DFT results

orthorhombic Ir2Pb (space group No. 62) / DFT-PBEsol / bulk modulus B: 185 GPa
cubic Pt3ZrO (space group No. 221) / DFT (LDA) / bulk modulus B: 211 GPa
rhombohedral Hf2Cr3Fe (space group No. 166) / MACE-MPA-0 (machine-learned potential) / bulk modulus B: 180 GPa
trigonal BaBe2NiB2O6F2 (space group No. 147) / PET-OMat-S (machine-learned potential) / bulk modulus B: 104 GPa